Computed values

## non-crystalline In–Ga–Zn oxide with [In]:[Ga]:[Zn] = 1:3:2, H atom (of a hydroxyl; nearest O at 0.977 and 1.84 Å; its O has Zn at 1.94 Å (which has 5 O), In at 2.13 Å (4 O)) at interstitial H (charge -1; as a hydroxyl; nearest metals Zn at 2.3 Å, Zn at 2.4 Å, Ga at 2.6 Å, In at 2.6 Å and In at 3.0 Å)
LAK on r2SCAN geometries results
remark: such values missed their lab check, which had only other elements; a learned potential made the glass; metals trap two of the electrons, and in HSE06 such forms are almost never as stable as charge +1
C_Q (e²qQ/h) of ²H: 0.249 MHz
quadrupolar asymmetry parameter ηQ: 0.07

## elementary step Rh(CH2CHCH2)(CO)2* → Rh(CH2CHCH)(CO)2* + H* on O-covered Rh(211) with 7.5 preadsorbed O atoms per nm², surface cell area 1.07 nm²
optB88-vdW//rev-vdW-DF2 results
remark: the same calculation in rev-vdW-DF2 missed its lab check on clean surfaces' barriers; the layer rearranges into a higher form than its reference, and a lower one may exist; it binds differently on the clean surface
transition-state destabilization relative to the clean surface, both energies referenced to the gas (positive = less stable): 2.10 eV

## ZrSiO4 (I41/amd), Al on Si's site next to N on O's site, charge +3, spin 1/2, about C1 symmetry, nucleus: Zr with 8 O at 2.02 to 2.44 Å, 3.31 Å from the atom with the most spin
PBEsol on HSE06 geometries results
remark: the isotropic part is numerically unsure by about 3 MHz; the isotropic part lacks core polarization
isotropic hyperfine parameter a for zirconium-91: -15.4 MHz

## the gas-phase dissociative electron attachment e⁻ + TeH(NEt2) → TeH + NEt2⁻
PBE0-D3(BJ)//ωB97X-D3(BJ) results
remark: not checked against measurements
thermodynamic threshold (T = 0 K): 0.98 eV

## pristine (0001) facet of β-phase Si3N4, C atom (in C10H29N5Ta; bonded to 2 H and N, and to Si of the surface) of reacted Ta(NMe2)5 (split into C8H23N4Ta (on N and Si), H (on N) and C2H6N (on Si)), areal coverage of 0.67 per square nanometer
PBEsol ΔSCF on r2SCAN+rVV10 geometries results
remark: not checked against measurements; the surface is metastable, as it has a lower form; other products may be lower
C 1s CLS relative to the C bound to 3 H and N in gas-phase PDMAT: -0.30 eV

## amorphous Ta2O5 with 4.7 OH groups/nm², N atom (in C8H26HfN4; bonded to 2 C and Hf; one of 2 alike) of reacted Hf(NMe2)4 (turned into C8H26HfN4 (with H2 from the slab, on O)), areal coverage of 0.79 per square nanometer
r2SCAN+rVV10 results
remark: one small patch, and a learned potential made the glass; the surface is metastable, as it has a lower form; other products may be lower
d_min(N–C): 1.45 Å
max. N-C bond distance: 1.46 Å
N-Hf bond distance: 2.03 Å
height h above the top non-H atom of the adsorbate-free slab: 0.0 Å

## AlN(0001) with F:Al(top) = 3:4 after 1.0 HF per nm² have adsorbed, 1.00 nm² surface cell
r2SCAN+rVV10 results
remark: a rebuilt layer, which a real surface needn't reach; the polar slab has an unscreened field
ΔE_vac vs. the unmodified surface (referenced to the potential deep in the slab): 0.59 eV

## TaSi2 (P6222), free-standing 0.37 nm thick (10-10) film, 5 atomic planes, both surfaces truncated at the Si plane 0.66 Å above the next Si plane, current in the [1-210] direction at 300 K
RPBE on rescaled r2SCAN geometries results
remark: not checked against measurements
ballistic conductance per width G/W at -0.2 eV relative to the Fermi level: 3.19 G₀/nm
ballistic conductance per width G/W at -0.1 eV relative to the Fermi level: 3.08 G₀/nm
ballistic conductance per width G/W at +0.1 eV relative to the Fermi level: 2.85 G₀/nm
ballistic conductance per width G/W at +0.2 eV relative to the Fermi level: 2.61 G₀/nm

## clean (111) surface of iridium, Cl atom (in Cl2MoO; bonded to Mo, and to Ir of the surface) of the adsorbed product of the step MoO2Cl2 → MoOCl2* + O*, areal coverage of 0.98 per square nanometer
PBEsol ΔSCF on r2SCAN+rVV10 geometries results
remark: its lab check passed, but had no case like this; the product may have lower forms
Cl 2p3/2 core-level binding energy (CLBE, Fermi-level reference, aligned to one measured peak): 198.71 eV

## a single Sn adatom at an A step (with a square microfacet) of Pt(111)
RPBE results
step-foot site energy referenced to the terrace: -0.568 eV

## substitutional Ta on the Ni site at the Σ3 (111)[1-10] symmetric tilt grain boundary of CsCl-type NiAl, 1 solute atom per 0.57 nm²
DFT-r2SCAN results
remark: not checked against measurements; the fracture surfaces are metastable
Rice-Wang embrittlement energy per solute atom, signed negative for embrittlers and positive for cohesion enhancers, solute at its lowest-energy site on either fracture surface: -0.80 eV
change in ideal work of separation per area, solute in its most stable free-surface site on either side: -0.23 J/m2
free-surface segregation energy ΔE_seg^FS in NiAl, relative to the solute on a substitutional bulk site, for the most stable site on either fracture surface (negative = segregation favored): -1.52 eV

## the gas-phase oxidative addition Pt(CH3)2(CO)2 + GeH4 → PtH(GeH3)(CH3)2(CO)2
ωB97M-V//ωB97X-D3(BJ) results
remark: this method missed its lab check on activation energies
activation enthalpy ΔH‡ at 298 K for the singlet pathway from isolated reactants: 81.9 kJ mol⁻¹

## Ti5Si3 (P63/mcm), Ti-site Be, lowest of the nonequivalent sites, elemental-reference or zero-vacancy-energy bounds for the rich limits, equilibrium with other compounds disregarded
PBEsol on r2SCAN geometries results
remark: not checked against measurements
dissolution energy of Be from bulk Be (Ti-rich): 1.75 eV
dissolution energy of Be from bulk Be (Si-rich): 0.41 eV

## zinc-blende GaAs, Ga-site Ir, charge +1, spin 1/2, about C3v symmetry, nucleus: Ga with 4 As at 2.45 to 2.46 Å, 8.07 Å from the atom with the most spin, mean of 3 alike
r2SCAN on HSE06 geometries results
remark: sensitive to the k-mesh
net spin within the atom's Voronoi cell: 0.005 electrons

## Ta4N3 (I4/mmm), Ta-site Ag, ordered-vacancy NaCl-type structure, most stable of the symmetry-inequivalent sites
optB86b-vdW on r2SCAN geometries results
remark: not checked against measurements
Ag impurity formation energy, referenced to bulk Ag and bulk Ta: 2.91 eV

## a-GaZnO (Ga:Zn = 1:5), O atom (bonded to 4 Zn at 1.94 to 2.11 Å), sample 7, generated by quenching, no defect introduced
DFT-r2SCAN results
remark: such values missed their lab check; a learned potential made the glass; the sign means little, as η is near 1
¹⁷O quadrupolar coupling constant C_Q: 2.02 MHz
quadrupolar asymmetry parameter ηQ: 0.97